Simulation summary

CuPt-ordered Ga2PAs (R3m)
functional: HSE06@PBE
computed smallest valence-to-conduction band gap at the same k-point: 1.804 eV
expt.: GaP0.5As0.5 (alloy, F-43m): smallest direct gap = 2.04 eV (polycrystal, 1e+17 carriers per cm³, 300 K, electroreflectance)

W5Mo2 (C2/m)
functional: PET-OMat-S (machine-learned potential)
remark: without LO-TO splitting
ω_max(Γ): 239 1/cm